r2SCAN on r2SCAN+rVV10 geometries predicts that a surface O atom (bonded to 2 H and La; donating 2 H bonds to O; 0.5 Å above the adsorbate-free surface's top heavy atom) beside reacted acetylacetone (enol) (split into C5H7O2 (on La) and H (on O)) on hydroxylated hexagonal La2O3(0001), with 10.0 OH per nm² (coverage 0.83 per nm²) (remark: one of several forms of this termination; the surface is metastable, as it has a lower form; other products may be lower; a little less sure, as it converged slowly) has a final-state partial charge on O from Bader analysis, including the charge of the core hole of -1.05 e.